Calculated properties

r²SCAN predicts that a (100)-oriented CuMg2AlS4 surface (Pmn2_1) has an E_surf of 0.63 J m⁻².

r²SCAN+rVV10 predicts that a (110)-oriented Be3TeS2 surface (Cmc2_1) has an E_surf of 0.58 J m⁻².

r²SCAN gives a (100)-oriented Li5GeP3 surface (Imm2) an E_surf of 0.48 J m⁻².

r²SCAN+rVV10 gives the (11-20) surface of BeTe (P63mc) an E_surf of 0.57 J m⁻².

r²SCAN gives the (100) surface of BaAg2GeS4 (I-42m) an E_surf of 0.36 J m⁻².

r²SCAN gives the (20-21) surface of NbC (P63/mmc) an E_surf of 2.32 J m⁻². As measured, NbC (Fm-3m) has a mean surface energy of 2.35 J/m².

r²SCAN+rVV10 predicts that a (20-23)-oriented AcCdIn surface (P6_3mc) has an E_surf of 1.09 J m⁻².

r²SCAN predicts that a (01-12)-oriented HfTaCN surface (P-3m1) has an E_surf of 2.44 J m⁻².